Relaxed structures from a DFT study of these cases:
- an O vacancy with 2 N in place of 2 O beside it near the interface of amorphous HfO2 on amorphous Al2O3
- an O vacancy near the interface of amorphous HfO2 on amorphous Al2O3

They can include metastable forms and reference structures, such as a clean host or a free molecule. Learned potentials proposed many of the starting structures, and made any amorphous part.

A periodic cell (Al52Hf40N2O155, charge +2), relaxed in r2SCAN:
249
Lattice="11 0 0 0 11 0 0 0 23.3476" pbc="T T T"
Al 3.31 7.164 -0.002
O 0.773 4.532 0.138
Hf 0.066 6.568 0.188
Hf 1.192 9.481 0.386
Hf 4.718 2.34 0.452
O 9.702 3.088 0.505
O 3.762 5.459 0.517
O 2.424 0.151 0.596
O 7.169 7.32 0.566
Hf 8.208 1.844 0.831
Hf 4.537 10.001 0.954
O 1.773 7.558 1.136
Hf 8.133 8.964 1.113
O 10.143 8.275 1.157
O 4.431 7.841 1.312
O 8.634 10.989 1.514
O 7.483 5.027 1.551
O 0.994 1.931 1.692
O 6.346 9.85 1.776
Hf 5.323 5.837 1.864
O 4.422 1.224 2.037
O 5.087 3.791 1.966
O 10.234 5.733 2.047
Hf 0.091 3.782 2.12
O 1.002 9.684 2.449
O 7.1 1.777 2.661
O 3.535 9.974 2.671
Hf 2.361 0.717 2.785
O 1.679 4.352 3.01
Hf 2.894 8.048 3.03
Hf 10.697 8.107 3.183
O 8.425 8.97 3.192
Hf 8.405 5.239 3.288
O 3.91 6.32 3.334
Hf 7.363 10.874 3.368
O 9.546 3.482 3.504
O 6.599 6.453 3.527
Hf 5.249 2.645 3.666
O 1.275 7.02 3.692
O 3.43 1.845 4.157
O 7.088 3.973 4.336
O 9.374 6.881 4.281
O 8.941 0.521 4.5
O 1.211 0.815 4.456
O 4.452 4.246 4.589
Hf 2.493 5.238 4.57
Hf 7.409 7.923 4.756
O 6.355 9.739 4.756
O 3.112 8.586 4.928
Hf 8.37 2.485 5.006
O 10.732 9.029 4.991
O 6.419 1.554 5.15
Hf 10.726 10.995 5.461
O 1.832 3.545 5.576
Hf 5.591 5.571 5.641
O 5.67 7.596 5.846
O 7.635 6.041 5.882
Hf 4.532 9.276 6.021
O 4.11 0.263 6.052
Hf 2.557 1.631 6.099
O 1.141 6.035 6.077
O 10.213 2.039 6.213
O 9.88 5.041 6.225
Hf 10.278 7.121 6.258
O 3.672 5.933 6.369
O 8.522 8.493 6.351
O 1.339 10.976 6.84
O 7.988 3.083 6.907
O 4.264 2.812 6.955
Hf 0.543 4.107 6.999
Hf 5.609 1.24 7.135
O 0.677 8.118 7.433
O 9.813 10.563 7.42
Hf 8.209 5.008 7.49
O 7.658 0.743 7.598
O 6.118 4.99 7.567
Hf 2.418 6.9 7.657
Hf 7.815 9.755 7.681
O 5.776 10.137 7.663
O 1.488 2.424 7.84
O 3.544 8.699 7.834
Hf 9.351 1.706 8.073
O 9.309 6.69 8.167
O 1.349 5.291 8.45
Hf 0.582 9.921 8.366
O 9.921 3.78 8.451
O 3.72 0.846 8.583
Hf 4.719 3.939 8.616
O 5.896 2.288 8.92
O 3.898 5.86 9.102
Hf 4.216 10.037 9.349
O 10.912 0.762 9.39
O 8.345 9.155 9.465
Hf 2.089 1.666 9.621
O 2.046 10.376 9.736
O 3.063 3.518 9.758
O 5.716 8.517 9.795
O 2.15 7.325 9.936
O 10.923 8.693 10.003
O 8.86 2.118 10.075
Hf 9.445 7.374 10.071
O 8.081 5.203 10.277
Hf 9.652 3.949 10.443
Hf 2.026 5.215 10.365
O 5.827 10.956 10.428
O 0.708 3.537 10.554
Hf 4.341 7.21 10.56
O 5.572 3.972 10.685
Hf 5.559 1.901 10.936
O 10.713 5.947 10.928
O 3.625 9.039 11.149
Hf 7.069 9.473 11.074
O 3.651 1.437 11.202
Hf 10.166 0.756 11.333
Hf 1.549 8.938 11.353
Al 6.666 5.059 11.457
O 5.94 6.668 11.639
O 8.256 0.068 11.745
O 1.18 1.386 11.677
O 8.313 7.725 11.693
O 3.312 5.984 11.873
O 10.953 10.057 12.138
Al 0.927 3.107 12.296
N 10.007 2.92 12.378
Al 2.774 1.134 12.722
O 6.524 1.974 12.696
Al 0.118 6.188 12.685
O 1.312 7.472 12.776
O 1.179 4.794 12.863
Al 7.088 7.142 12.974
O 6.588 9.005 12.994
Al 8.056 1.134 13.196
O 2.136 10.409 13.161
N 7.096 5.125 13.271
O 2.303 2.759 13.408
Al 2.933 6.595 13.531
O 4.282 0.599 13.638
O 9.828 0.722 13.641
O 9.063 2.954 13.592
O 9.744 6.041 13.65
Al 0.364 10.613 13.862
Al 8.694 4.743 13.999
O 3.576 8.214 14.011
Al 3.577 9.991 14.222
O 4.602 5.998 14.324
Al 5.61 1.436 14.44
O 7.113 0.417 14.512
Al 1.754 4.072 14.64
Al 6.84 9.667 14.629
Al 5.831 4.835 14.672
Al 10.394 2.092 14.826
O 6.813 7.361 14.836
O 0.9 1.121 14.904
O 5.561 3.122 15.019
O 2.175 5.813 15.021
Al 4.903 7.617 15.082
O 10.977 3.807 15.191
O 10.809 9.626 15.203
O 5.202 9.519 15.314
O 8.247 9.27 15.62
O 2.992 10.71 15.729
O 8.521 5.02 15.76
Al 2.27 1.307 16.02
O 2.548 3.149 15.962
Al 8.224 7.516 16.003
O 9.565 1.33 16.184
O 9.943 7.107 16.272
Al 9.364 10.492 16.311
O 5.193 1.068 16.376
Al 10.326 5.193 16.361
Al 0.074 8.474 16.522
O 4.356 7.397 16.739
Al 5.564 2.759 16.838
O 5.955 4.876 16.793
Al 2.373 6.289 16.775
Al 4.416 10.462 16.849
O 1.667 7.949 17.115
O 0.812 5.513 17.246
O 7.305 2.867 17.298
Al 7.716 4.645 17.313
O 7.368 7.287 17.527
O 8.074 0.03 17.622
Al 8.553 1.703 17.559
O 10.391 9.787 17.608
O 2.583 1.523 17.725
Al 2.666 3.373 17.755
O 9.696 4.405 17.908
O 3.264 5.207 17.887
Al 5.64 7.813 17.874
O 5.645 9.598 17.951
O 3.114 10.115 18.172
O 4.515 3.187 18.286
Al 4.994 5.06 18.378
Al 2.218 8.71 18.626
Al 7.049 10.265 18.79
O 1.26 3.545 18.883
Al 0.267 5.041 18.947
O 7.703 5.152 19.031
O 9.173 2.104 19.125
O 5.407 6.665 19.168
Al 10.764 10.419 19.232
Al 2.747 0.525 19.251
Al 8.034 6.985 19.302
O 9.753 6.962 19.5
O 0.925 0.675 19.552
Al 8.916 3.893 19.586
O 7.658 8.85 19.591
O 0.764 9.026 19.619
O 1.179 6.29 19.872
O 3.131 7.957 19.907
O 6.762 0.489 20.094
O 2.841 2.044 20.235
Al 1.08 2.357 20.191
O 5.42 4.478 20.191
Al 4.067 3.26 20.351
Al 0.073 7.593 20.405
O 9.5 10.818 20.375
O 10.385 4.255 20.515
O 3.827 10.679 20.548
Al 8.334 1.339 20.55
Al 2.733 6.332 20.734
O 7.951 3.117 20.904
Al 5.736 6.106 20.979
O 3.046 4.556 21.096
O 7.31 6.953 21.051
Al 4.004 8.922 21.154
Al 5.328 0.353 21.267
Al 7.27 8.69 21.312
O 5.144 2.288 21.392
O 5.694 9.406 21.581
Al 6.458 3.504 21.659
O 4.346 6.995 21.708
O 0.528 2.42 21.9
O 0.098 8.108 22.13
Al 9.59 10.645 22.128
O 8.521 1.028 22.32
Al 10.406 3.876 22.333
O 6.365 5.104 22.415
O 1.954 6.352 22.37
O 8.449 9.332 22.454
O 9.454 5.536 22.709
O 3.113 8.983 22.775
Al 2.527 4.572 22.867
O 0.111 10.964 22.916
O 5.16 0.447 23.041
O 2.846 2.807 23.22
Al 1.367 1.545 23.298
O 6.667 2.733 23.316
Al 7.773 5.778 23.278

A periodic cell (Al52Hf40N2O155, charge +3, net moment 1 μB), relaxed in r2SCAN:
249
Lattice="11 0 0 0 11 0 0 0 23.3476" pbc="T T T"
Al 3.344 7.118 0.041
O 0.766 4.483 0.149
Hf 0.089 6.525 0.222
Hf 1.206 9.457 0.349
Hf 4.699 2.271 0.447
O 9.672 3.075 0.511
O 2.433 0.135 0.559
O 3.798 5.405 0.552
O 7.142 7.223 0.652
Hf 8.181 1.824 0.802
Hf 4.538 9.969 0.968
O 10.112 8.219 1.137
Hf 8.115 8.903 1.058
O 1.768 7.572 1.215
O 4.446 7.752 1.391
O 8.605 10.96 1.468
O 7.511 4.955 1.599
O 0.963 1.896 1.668
Hf 5.449 5.78 1.812
O 6.344 9.77 1.761
O 4.458 1.103 2.027
O 5.082 3.728 2.035
O 10.235 5.672 2.049
Hf 0.056 3.732 2.115
O 0.914 9.806 2.379
Hf 2.306 0.649 2.726
O 7.089 1.734 2.664
O 3.479 9.886 2.68
O 1.676 4.369 2.944
Hf 3.019 7.941 3.088
Hf 10.771 8.166 3.109
O 8.477 8.986 3.144
Hf 7.41 10.826 3.306
Hf 8.454 5.263 3.357
O 9.524 3.473 3.527
O 4.053 6.181 3.468
O 6.632 6.478 3.481
Hf 5.274 2.495 3.638
O 1.33 7.022 3.695
O 3.413 1.787 4.082
O 9.471 6.949 4.209
O 7.021 3.981 4.33
O 1.192 0.831 4.406
O 8.916 0.506 4.495
Hf 2.466 5.184 4.511
O 4.397 4.126 4.66
Hf 7.497 7.956 4.72
O 6.356 9.74 4.702
O 10.84 9.064 4.934
Hf 8.355 2.478 5.013
O 3.24 8.421 5.016
O 6.409 1.583 5.213
Hf 10.715 0.03 5.432
O 1.797 3.535 5.485
Hf 5.735 5.602 5.489
O 7.767 6.031 5.678
O 5.765 7.584 5.866
Hf 2.53 1.601 5.997
Hf 4.642 9.316 6.024
O 4.133 0.276 6.058
O 10.229 2.023 6.122
O 1.352 6.1 6.071
Hf 10.497 7.229 6.137
O 10.068 5.138 6.161
O 8.595 8.638 6.223
O 3.835 5.669 6.606
O 4.265 2.871 6.678
O 1.364 0.013 6.788
O 8.122 3.191 6.874
Hf 0.675 4.205 7.002
Hf 5.609 1.304 7.204
O 6.278 5.064 7.408
Hf 8.378 5.115 7.45
O 0.889 8.219 7.378
O 9.862 10.642 7.404
O 7.665 0.86 7.595
Hf 2.581 7.006 7.633
Hf 7.884 9.863 7.587
O 5.841 10.179 7.66
O 1.609 2.478 7.773
O 9.494 6.942 7.883
O 3.684 8.744 7.873
Hf 9.424 1.777 8.023
Hf 4.604 4.258 8.193
O 10.131 3.792 8.361
Hf 0.629 9.995 8.362
O 1.476 5.433 8.454
O 3.85 0.938 8.567
O 5.807 2.696 8.834
O 4.04 6.01 9.226
O 10.981 0.884 9.355
O 8.371 9.28 9.371
Hf 4.29 10.128 9.416
Hf 2.143 1.762 9.611
O 3.216 3.593 9.589
O 8.362 5.417 9.578
O 2.104 10.451 9.712
O 8.844 2.245 9.936
Hf 9.435 7.392 9.858
O 10.99 8.717 9.923
O 5.758 8.574 9.954
O 2.261 7.354 10.136
Hf 9.673 4.083 10.303
Hf 2.208 5.247 10.31
O 5.872 0.109 10.381
O 0.864 3.687 10.508
Hf 5.478 2.196 10.826
Hf 4.434 7.351 10.758
O 10.585 6.011 10.901
Hf 7.2 9.699 11.046
O 3.636 1.491 11.174
O 3.631 9.158 11.225
Hf 10.159 0.921 11.3
O 5.188 4.04 11.356
O 8.309 7.831 11.446
Hf 1.51 9.021 11.36
O 1.211 1.478 11.653
O 8.276 0.285 11.752
N 10.038 2.962 12.124
O 3.372 5.921 12.088
O 5.879 6.704 12.099
O 10.944 10.164 12.085
Al 0.894 3.226 12.264
Al 2.737 1.203 12.708
O 6.481 2.03 12.659
Al 5.156 5.173 12.664
Al 10.745 6.212 12.658
O 1.024 7.501 12.79
Al 7.387 7.304 12.884
O 0.914 4.914 13.01
O 6.868 9.121 12.973
O 2.115 10.423 13.2
Al 8.1 1.336 13.282
O 9.051 6.033 13.301
O 2.295 2.92 13.363
Al 2.492 6.673 13.532
O 4.241 0.618 13.602
O 9.858 0.812 13.624
N 6.57 4.5 13.781
Al 0.33 10.688 13.852
O 3.499 8.111 13.961
Al 5.628 1.511 14.142
O 8.697 2.859 14.173
Al 8.358 4.587 14.154
Al 3.598 9.977 14.231
O 4.556 5.681 14.382
O 7.046 0.482 14.533
Al 6.845 9.722 14.635
Al 1.634 4.104 14.687
O 6.824 7.212 14.678
O 0.906 1.196 14.88
Al 10.282 2.138 14.882
Al 4.904 7.465 14.936
O 2.087 5.842 15.073
O 5.185 9.407 15.198
O 10.804 9.652 15.184
O 10.889 3.866 15.251
Al 5.464 4.428 15.278
O 5.25 2.643 15.493
O 8.203 9.178 15.632
O 8.463 5.197 15.843
O 3.142 10.802 15.764
Al 8.21 7.343 15.919
Al 2.238 1.331 16.033
O 2.454 3.186 15.994
O 10.005 7.082 16.116
O 9.651 1.24 16.274
Al 10.308 5.203 16.433
Al 9.323 10.419 16.355
Al 0.088 8.461 16.474
O 4.306 7.192 16.591
Al 2.389 6.272 16.821
O 5.894 4.86 16.947
Al 4.317 10.273 17.045
O 1.657 7.923 17.139
Al 5.574 2.277 17.271
O 0.793 5.511 17.331
O 7.293 2.837 17.39
Al 7.685 4.672 17.397
O 5.413 0.591 17.535
O 7.363 7.113 17.474
Al 8.581 1.661 17.583
O 10.371 9.686 17.611
O 8.055 10.99 17.616
O 2.575 1.52 17.737
Al 2.594 3.359 17.793
Al 5.598 7.527 17.766
O 9.633 4.4 17.94
O 3.24 5.13 17.927
O 5.495 9.234 17.935
O 2.948 10.053 18.213
O 4.465 3.109 18.455
Al 4.942 4.923 18.515
Al 6.761 10.319 18.603
Al 2.111 8.638 18.706
O 1.198 3.507 18.922
Al 0.222 5.016 19.008
O 7.656 5.128 19.124
O 9.179 2.065 19.16
O 5.331 6.554 19.177
Al 10.695 10.365 19.225
Al 2.694 0.49 19.268
Al 7.997 7.016 19.283
O 0.862 0.63 19.517
O 9.713 6.954 19.506
O 7.566 8.9 19.453
Al 8.858 3.848 19.627
O 0.688 8.99 19.688
O 1.127 6.25 19.963
O 3.074 7.904 19.958
O 6.705 0.436 20.1
Al 0.997 2.289 20.193
O 2.754 1.974 20.305
O 5.373 4.425 20.31
Al 3.985 3.187 20.429
O 9.463 10.774 20.392
Al 8.278 1.266 20.533
O 10.325 4.233 20.543
Al 0.01 7.557 20.457
O 3.795 10.627 20.548
Al 2.702 6.294 20.791
O 7.875 3.042 20.9
Al 5.751 6.099 21.001
O 7.271 7.02 21.011
O 2.989 4.515 21.137
Al 7.252 8.771 21.176
Al 3.998 8.874 21.162
Al 5.297 0.302 21.269
O 5.085 2.24 21.46
O 5.668 9.385 21.596
Al 6.408 3.49 21.667
O 4.343 6.955 21.738
O 0.478 2.385 21.907
Al 9.569 10.624 22.135
O 0.125 8.074 22.175
O 8.488 0.999 22.321
Al 10.399 3.851 22.34
O 6.421 5.105 22.437
O 8.42 9.294 22.42
O 1.971 6.324 22.454
O 9.477 5.528 22.723
O 3.152 8.936 22.825
Al 2.527 4.534 22.917
O 0.107 10.935 22.899
O 5.17 0.398 23.053
O 2.83 2.768 23.248
Al 1.343 1.513 23.274
O 6.626 2.736 23.342
Al 7.821 5.718 23.332

A periodic cell (Al52Hf40N2O155, charge +3, net moment 1 μB), relaxed in r2SCAN:
249
Lattice="11 0 0 0 11 0 0 0 23.3476" pbc="T T T"
O 0.788 4.431 0.133
Hf 0.107 6.47 0.221
Hf 1.236 9.389 0.264
O 2.424 0.083 0.466
O 9.675 3.032 0.477
O 3.795 5.316 0.489
O 7.228 7.277 0.524
Hf 4.678 2.352 0.559
Hf 8.174 1.808 0.787
Hf 4.66 9.774 0.768
O 1.83 7.489 1.129
Hf 8.189 8.904 1.082
O 4.503 7.684 1.232
O 10.195 8.22 1.153
O 7.533 5.004 1.514
O 8.665 10.978 1.497
O 1.002 1.865 1.572
O 6.406 9.756 1.721
Hf 5.422 5.793 1.838
O 5.167 3.797 2.047
O 10.27 5.611 2.01
Hf 0.103 3.666 2.122
O 4.157 1.478 2.231
O 1.097 9.693 2.352
O 3.641 9.912 2.433
Hf 2.281 0.564 2.645
O 6.974 1.691 2.617
Hf 2.981 8.026 2.986
O 1.664 4.268 3.084
Hf 8.472 5.251 3.246
Hf 10.765 8.22 3.162
O 8.509 8.992 3.163
O 3.959 6.295 3.346
Hf 7.461 10.855 3.311
O 9.539 3.45 3.484
O 6.655 6.483 3.452
Hf 5.274 2.627 3.747
O 1.328 7.093 3.707
O 0.999 0.911 4.103
O 9.451 6.927 4.203
O 7.11 4.011 4.316
O 3.52 1.607 4.55
O 8.897 0.604 4.558
Hf 2.544 5.218 4.56
O 4.451 4.204 4.662
Hf 7.452 7.947 4.722
O 6.386 9.808 4.71
O 3.246 8.804 4.812
O 10.813 9.168 4.927
Hf 8.392 2.578 5.089
O 6.456 1.714 5.317
Hf 10.793 0.17 5.381
Hf 5.636 5.604 5.647
O 1.959 3.56 5.707
O 7.651 6.131 5.826
O 5.698 7.663 5.818
Hf 4.645 9.378 5.991
O 9.94 5.11 6.14
O 1.229 6.079 6.057
Hf 10.426 7.234 6.116
O 4.283 0.439 6.154
O 10.245 2.151 6.215
O 8.585 8.65 6.211
O 3.722 6.047 6.334
Hf 2.748 1.81 6.529
O 1.42 0.152 6.745
O 8.004 3.206 6.981
Hf 0.57 4.239 6.997
O 4.391 3 7.196
Hf 5.798 1.463 7.305
O 0.868 8.25 7.311
O 9.905 10.674 7.382
Hf 8.29 5.157 7.497
O 6.149 5.095 7.564
Hf 2.525 6.99 7.609
Hf 7.918 9.932 7.554
O 5.859 10.316 7.688
O 7.778 0.916 7.78
O 3.603 8.821 7.82
O 9.485 6.943 7.879
O 1.385 2.542 7.989
Hf 9.517 1.85 8.127
Hf 0.659 10.02 8.277
O 10.017 3.891 8.41
O 1.397 5.466 8.458
O 3.618 0.997 8.588
Hf 4.87 4.154 8.865
O 5.963 2.468 9.198
O 3.959 6.052 9.22
O 10.915 0.809 9.422
O 8.317 9.359 9.362
Hf 4.178 10.163 9.369
O 8.255 5.514 9.604
O 3.065 3.636 9.721
Hf 1.981 1.833 9.785
Hf 9.384 7.493 9.808
O 10.952 8.791 9.844
O 2.03 10.492 9.757
O 5.677 8.599 9.892
O 9.009 2.3 10.193
O 2.179 7.387 10.207
Hf 9.573 4.223 10.381
Hf 2.038 5.3 10.355
O 5.666 0.078 10.504
O 0.705 3.721 10.57
Hf 4.361 7.383 10.752
O 10.534 6.144 10.862
Hf 7.083 9.663 11.035
Hf 5.386 2.012 11.148
O 5.279 4.075 11.095
O 3.584 9.2 11.203
Hf 10.042 0.748 11.315
Hf 1.467 9.04 11.321
O 3.435 1.567 11.357
O 8.244 7.881 11.39
O 8.1 0.314 11.793
O 0.893 1.6 11.829
O 3.398 5.868 12.023
O 5.871 6.736 12.01
O 10.79 10.063 12.085
Al 0.684 3.423 12.355
N 9.81 3.836 12.527
Al 5.199 5.175 12.526
Al 10.667 6.408 12.625
O 0.987 5.191 12.829
O 0.969 7.636 12.816
Al 2.513 1.287 12.892
O 6.274 1.957 12.922
Al 7.39 7.287 12.867
O 6.804 9.088 12.952
O 1.992 10.412 13.106
Al 7.938 1.291 13.407
O 2.131 3.05 13.38
O 9.022 6.328 13.375
Al 2.368 6.56 13.44
O 9.832 0.919 13.503
N 6.746 4.605 13.545
O 3.996 0.669 13.821
Al 0.254 10.658 13.818
Al 8.576 4.498 13.907
O 3.403 8.028 13.895
Al 3.418 9.885 14.182
O 4.618 5.667 14.283
O 8.53 2.74 14.383
O 7.013 0.319 14.598
Al 5.474 1.304 14.56
O 6.745 7.254 14.679
Al 6.793 9.559 14.652
O 0.902 1.16 14.803
Al 1.691 4.025 14.829
Al 10.22 2.122 14.883
Al 4.818 7.415 14.876
Al 5.713 4.568 15.121
O 2.135 5.758 15.063
O 5.066 9.364 15.145
O 10.907 3.838 15.204
O 10.735 9.646 15.16
O 5.306 2.889 15.358
O 8.202 9.09 15.617
O 8.491 5.185 15.737
Al 8.236 7.241 15.848
O 2.832 10.481 15.759
Al 2.203 1.149 16.042
O 2.472 3.014 16.017
O 10.049 7.046 16.103
O 9.663 1.148 16.264
Al 9.286 10.342 16.336
Al 10.317 5.191 16.386
Al 0.096 8.443 16.445
O 5.146 0.74 16.535
O 4.325 7.215 16.588
Al 2.406 6.225 16.809
Al 4.301 10.182 16.836
O 5.983 4.894 16.878
Al 5.54 2.358 17.06
O 1.659 7.876 17.106
O 7.276 2.776 17.331
Al 7.749 4.6 17.317
O 0.819 5.431 17.283
Al 8.555 1.602 17.54
O 7.42 7.148 17.456
O 10.36 9.649 17.599
O 8.002 10.937 17.605
O 2.576 1.389 17.737
Al 5.661 7.586 17.722
Al 2.648 3.242 17.785
O 9.642 4.33 17.862
O 3.28 5.07 17.888
O 5.607 9.36 17.852
O 3.08 9.973 18.21
O 4.503 3.038 18.363
Al 5.003 4.922 18.43
Al 2.153 8.592 18.655
Al 6.945 10.138 18.732
O 1.226 3.426 18.878
Al 0.255 4.938 18.962
O 9.154 2.018 19.112
O 7.685 5.068 19.055
O 5.415 6.565 19.123
Al 10.726 10.307 19.214
Al 2.741 0.397 19.265
Al 8.008 6.918 19.275
O 0.908 0.546 19.54
O 9.723 6.9 19.49
Al 8.874 3.798 19.588
O 7.577 8.764 19.583
O 0.725 8.928 19.647
O 1.152 6.197 19.883
O 3.114 7.839 19.893
O 6.701 0.363 20.072
Al 1.051 2.225 20.164
O 5.392 4.39 20.213
O 2.811 1.916 20.25
O 9.458 10.74 20.343
Al 4.036 3.143 20.368
Al 0.037 7.49 20.423
Al 8.276 1.239 20.509
O 10.345 4.187 20.491
O 3.864 10.564 20.551
Al 2.719 6.228 20.717
O 7.901 3.012 20.881
Al 5.754 6.022 20.956
O 3.012 4.454 21.057
O 7.312 6.887 21.054
Al 4.023 8.799 21.118
Al 5.306 0.318 21.319
Al 7.256 8.624 21.322
O 5.145 2.189 21.366
Al 6.427 3.429 21.659
O 4.357 6.892 21.672
O 5.678 9.325 21.747
O 0.5 2.348 21.858
O 0.139 8.012 22.142
Al 9.578 10.602 22.093
O 8.471 0.955 22.296
Al 10.409 3.813 22.316
O 6.389 5.042 22.399
O 1.968 6.244 22.367
O 8.473 9.267 22.428
O 9.498 5.488 22.678
O 3.123 8.847 22.718
Al 2.529 4.475 22.838
O 0.114 10.875 22.846
O 5.147 0.452 23.13
Al 1.378 1.466 23.204
O 2.862 2.723 23.154
Al 7.812 5.734 23.217
O 6.615 2.7 23.323
Al 3.333 7.02 23.321
